tetragonal perovskite strontium hafnium oxide, Rh_Hf, 1 in 6 by r2SCAN -> unit cell dimension a 5.691 Å, unit-cell parameter c 8.220 Å, average bond length at the dopant site (6 nearest neighbors) 2.000 Å, ΔV_atom/V_atom -2.029 %